First-principles data

La2Zn6Ge3 in P-62m, no. 189, (11-21) face, top layer a half layer of Zn, then 4 Zn by r2SCAN => work function 3.65 eV
MnFeB2 in P21/m, no. 11, (100) face, top layer FeB, then MnB by r2SCAN => work function 4.71 eV
L12 MnNi3 in Pm-3m, (111) surface, ending in MnNi3 over MnNi3 by r2SCAN => work function 4.67 eV
Mn3AuN in Pm-3m, no. 221, (111) face, top layer Mn3Au, then N by r2SCAN => work function 4.49 eV
NdMn2Si2 in I4/mmm, no. 139, (101) face, top layer a half layer of Nd, then Mn by r2SCAN => work function 3.07 eV
LiRuIn2 in Fm-3m, no. 225, (100) face, top layer LiRu, then 2 In by r2SCAN => work function 3.50 eV
LaPdCu in P-6m2, no. 187, (0001) face, top layer PdCu, then La by r2SCAN => work function 4.75 eV
NiPS in P213, no. 198, (110) face, top layer S, then Ni2PS by r2SCAN => work function 5.22 eV
LaZn2Al in Cmcm, no. 63, (001) face, top layer Zn, then LaAl by r2SCAN => work function 3.84 eV
Cr3Si-type Mo3Pt, (110) face, top layer a half layer of Pt, then Mo by r2SCAN => work function 4.54 eV
Sc5SiO5 in C2/m, no. 12, (110) face, top layer a half layer of Sc, then O by r2SCAN => work function 2.63 eV
pyrite-type SiAs2 in Pa-3, no. 205, (201) face, top layer As, then As and 2 Si by r2SCAN => work function 4.77 eV
Sr3TiRuO7 in I4mm, no. 107, (001) face, top layer O, then Sr by r2SCAN => work function 2.25 eV
TmZnSn2 in P4/nmm, no. 129, (001) face, top layer a half layer of Sn, then Tm by r2SCAN => work function 4.23 eV
ScRh2Ge in I4/mmm, no. 139, (101) face, top layer Sc, then Rh by r2SCAN => work function 2.73 eV
Dy2AuAl6Si4 in R-3m, no. 166, (10-14) face, top layer Si, then DyAl2 by r2SCAN => work function 4.13 eV